DFT results

With r2SCAN ΔSCF on r2SCAN+rVV10 geometries, we obtain for a surface Al atom (bonded to F and 4 O, and to N of the adsorbate; 1.7 Å below the adsorbate-free surface's top heavy atom) beside intact adsorbed N2H4 on a-Al2O3 (7.2 F/nm²) (surface concentration Γ = 0.90 nm⁻²) (remark: its lab check passed, but had no case like this; one small patch, and a learned potential made the glass; the surface is metastable, as it has a lower form; its calibration, in a metal, may not carry over) an Al 2p3/2 binding energy (referenced to the vacuum level of the adsorbate-free surface, calibrated to one measured line) of 81.69 eV.